First-principles data

## SiF adsorbed on Si-terminated C54 TiSi2(111) with 17.6 × 10¹⁴ atoms/cm² of predeposited Si, 1.36 nm² surface supercell
optB88-vdW//rev-vdW-DF2 results
remark: the same calculation in rev-vdW-DF2 missed its lab check on clean surfaces; the surface itself rearranges; the layer rearranges into a lower form than its reference; an adsorbed state may be short-lived; the layer has a lower arrangement that the search missed; the search may have missed a lower arrangement of the layer
change in adsorption energy from the clean surface (positive if weaker): -0.69 eV

## a-SiO2 slab with 4.1 surface OH per nm², reaction O-H* + TaCl5 → O-TaCl4* + HCl at a full inhibitor layer of (dimethylamino)trimethylsilane (bound by SiMe3(NMe2) + H* → SiC3H9* + C2H7N; 2.8 per nm²), less one molecule per cell,, 1.45 nm² supercell, gas pressure 10 Pa
transition-state theory on rev-vdW-DF2//r2SCAN+rVV10 results
remark: not checked against measurements; one patch of a glass that a learned potential made; the slab has a lower form; with estimated vibrations
log10 of the net rate per site in s⁻¹, ignoring competing reactions (250 °C): -2.0
log10 of the net rate per site in s⁻¹, ignoring competing reactions (400 °C): -1.7
log10 of the net rate per site in s⁻¹, ignoring competing reactions (550 °C): -1.4

## the gas-phase dissociative ionization e⁻ + AlMe(NH2) → AlMe⁺ + NH2 + 2 e⁻
r2SCAN-D4//ωB97X-D3(BJ) results
remark: not checked against measurements
thermochemical threshold energy at 0 K: 10.70 eV

## thermal ALD recipe for Rh on Rh(111) (Rh(Me-amd)(CO)2 pulse, purge, (CH3)2NNH2 pulse, purge), doses: 10 Pa for 2 s then 100 Pa for 10 s, with 5 s purges, Me-amd: N,N'-dimethylacetamidinate
a mean-field microkinetic model on RPBE//rev-vdW-DF2 (worse than guessing on published processes) results
remark: this model missed its lab check; the model has no sink for the precursor's carbon, so any that stays limits growth; no sign that the precursor is stable; near this end, growth that counts as self-limited may still rise with the dose
highest temperature of the ALD window (scanned from 50 to 400 °C): 375 °C

## Ru₂Al₃ (space group I4/mmm, no. 139), off-center F on Ru's site
PBEsol + defect scattering theory results
remark: not checked against measurements
residual resistivity in the dilute limit (averaged over directions): 36.5 μΩ cm per at.%

## Cu(100) with one Cu atom 3.6 Å below the surface replaced by W
RPBE on rescaled rev-vdW-DF2 geometries results
remark: the same calculation in rev-vdW-DF2 missed its lab check on pure metals
substitution energy (W taken from solid W, Cu returned to solid Cu): 2.13 eV
segregation energy (from the like site 5.4 Å deep, negative if this site is favored): 0.10 eV

## SiO2/Si(111), Si atom (bonded to 1 O at 1.67 Å and 3 Si at 2.33 to 2.42 Å; 1.0 Å into the Si from the interface) in a stack
HSE06 ΔSCF results
remark: atoms' shifts narrowly missed their lab check; one small model of the interface; the frozen core made Si's shifts 12% too large in test molecules
core-level Si 2p binding-energy shift (relative to the mean line inside the Si): 0.95 eV

## a-Al2O3 slab with 7.2 surface OH per nm², reaction Ru(tmm)(CO)3 → Ru(tmm)(CO)2* + CO (Ru(tmm)(CO)3 = tricarbonyl(trimethylenemethane)ruthenium) at a full inhibitor layer of bis(dimethylamino)dimethylsilane (bound by SiMe2(NMe2)2 + H* → SiC4H12N* + C2H7N; 1.8 per nm²), less one molecule per cell,, 1.11 nm² surface unit cell
rev-vdW-DF2//r2SCAN+rVV10 results
remark: not checked against measurements; an unconfirmed saddle; one patch of a glass that a learned potential made; the slab has a lower form
transition-state energy (relative to the separated reactants): 0.88 eV
activation barrier (from the adsorbed state): 1.56 eV
shift of the transition-state energy by the inhibitor (inhibited less uninhibited surface, each at its best site): 0.01 eV

## first intermediate in the aqueous cleavage of the Si-Ge bond of Si(OSiH3)2(GeH3)-GeH3 (a cluster model of SiGe under its native oxide) by HF2⁻, 3 further explicit waters, etchant at 1 mol/L, associative path; at this point: adduct
ωB97M-V/SMD//B3LYP-D4 results
Si-Ge Wiberg bond order (bond to the leaving group): 0.89
intrinsic atomic orbital charge on the central Si: 1.19 e
intrinsic atomic orbital charge on the leaving Ge: 0.14 e
Si-F Wiberg bond order (new bond): 0.37

## a regular O atom near the interface of amorphous HfO2 on amorphous In2O3, 0.6 Å into the amorphous In2O3 from interface 1, total charge +1, reaction: O-H → H on another O, sought towards the channel's middle
HISS results
remark: one path at one site in one model; not checked against measurements
forward barrier: 0.48 eV
reverse barrier: 0.64 eV
reaction energy (final less initial state): -0.16 eV

## an adatom of O on free-standing monolayer h-BN
rev-vdW-DF2 results
most stable charge with Fermi level in mid gap: 0.00 e

## amorphous In-Ga-Zn oxide (In:Ga:Zn = 2:2:1), In atom (bonded to 5 O; to 4 O without the defect; 3.76 Å from the defect) at interstitial H (charge -1; as H on metal; nearest metals Zn at 1.6 Å, In at 2.1 Å, Ga at 2.7 Å, In at 2.8 Å and In at 3.3 Å)
LAK on r2SCAN geometries results
remark: such values missed their lab check, which had only other elements; a learned potential made the glass; usually not the lowest form at this charge; includes a lasting rearrangement of the glass
quadrupole coupling C_Q of ¹¹⁵In: 188 MHz